Computed values

transition-state theory on HSE06-D3(BJ)//r2SCAN+rVV10 gives (dimethylamino)trimethylsilane adsorbed on amorphous InGaZnO4 with 6.9×10¹⁴ OH/cm² (1.16 nm² slab cell, gas phase at 10 Pa) (remark: not checked against measurements; one patch of a glass that a learned potential made; the slab has a lower form) a log10 of the equilibrium fractional coverage of the molecular (non-dissociated) precursor state at 250 °C, ignoring its reactions of -5.5.
RPBE-D3//r2SCAN+rVV10 gives benzotriazole adsorbed on hydroxylated monoclinic HfO2(-111), with 2.3 terminal OH and 2.3 bridging OH per nm² (0.76 intact molecules per nm²) (remark: not checked against measurements) a ΔE_ads (negative means binding) of -1.45 eV.
B2GP-PLYP-D3(BJ)//ωB97X-D3(BJ) gives the gas-phase dissociative ionization e⁻ + LaH2(NH2) → LaH2 + NH2⁺ + 2 e⁻ (remark: not checked against measurements) a thermochemical threshold E_th(0 K) of 15.23 eV.
PBE0-D3(BJ) predicts that the gas-phase reaction Bi(NHtBu)3 → Bi(NH2)(NHtBu)2 + Me2C=CH2 (remark: not checked against measurements) has a ΔH‡ (298 K), one step of 251.1 kJ/mol and an entropy of activation at 298 K and 1 bar (one step) of 9 J/(mol K).
rev-vdW-DF2//r2SCAN+rVV10 gives the reaction [C2H3O2]* + MoF6 → F* + [C2H3O2]MoF5 at a full inhibitor layer of acetic acid (bound by AcOH + NH2* → C2H3O2* + NH3; 4.3 per nm²), less one molecule per cell, on a-Si3N4 with an areal density of 4.3 per nm² for NH2 and 4.3 per nm² for NH (in-plane cell area 1.16 nm²) (remark: not checked against measurements; its edge-sharing tetrahedra may be unusually reactive; one patch of a glass that a learned potential made; the by-product is still bonded; the slab has a lower form) a reaction energy from separated reactants to an intermediate with the byproduct still bound of 0.35 eV.
DD-PBE0 on HSE06 geometries gives B on Si's site next to Mg on Si's site in α-quartz SiO2 (space group P3221) (charge 0, spin 1/2, about C1 symmetry, nucleus: Si with 4 O at 1.60 to 1.61 Å, 3.59 Å from the atom with the most spin) (remark: the isotropic part lacks core polarization) a ²⁹Si isotropic hyperfine coupling constant of 0.23 MHz and a ²⁹Si anisotropic hyperfine parameter b (with A∥ = a + 2b) of -0.30 MHz.
r2SCAN+rVV10 gives one Kr atom in a-SiO2 (1 OH per 6 Si, Si36O75H6 supercell) (diffusion bottleneck of a single cell, in an Si9O9 ring, centered 2.09 Å from the closest atom of the guest-free glass, closest contact d(Kr–O) = 2.74 Å) (remark: not checked against measurements; the glass is a bond-switching model) a permeation activation energy E_P (maximum along the most favorable pathway through the glass, measured from the free gas) of 1.81 eV, a migration barrier from the lowest-energy site to the highest saddle point on the most favorable path through the glass of 2.05 eV and a zero-point contribution to the permeation barrier of 0.02 eV.
HSE06 on r2SCAN geometries predicts that an O atom (bonded to 3 In and 1 Zn at 1.92 to 2.27 Å) in amorphous In-Ga-Zn-O (In:Ga:Zn = 5:1:3) (defect-free quenched configuration #1) (remark: such values missed their lab check; a learned potential made the glass; the sign means little, as η is near 1) has a NQCC C_Q for ¹⁷O of 1.57 MHz.